DFT results

PBEsol+DMFT gives Ga₂Fe₃ (No. 166) a largest lasting moment of a d shell in the paramagnet of 1.594 μB and a largest instantaneous moment of a d shell of 2.228 μB. revTPSS predicts that a neutral C interstitial in SrRu2BGe2 (P4/mmm) (24-atom cell, from the pure elements) (remark: doubtful: it includes the strain energy of another functional's geometry) has a defect formation energy of 1.77 eV. GGA-PBEsol gives TiZr₂HfN₄ (No. 12) a computed band gap of 0.00 eV. AM05 predicts that Sn₂RhLa (No. 11) has a density of states within about 0.4 eV of the Fermi level of 0.435 states/eV per atom.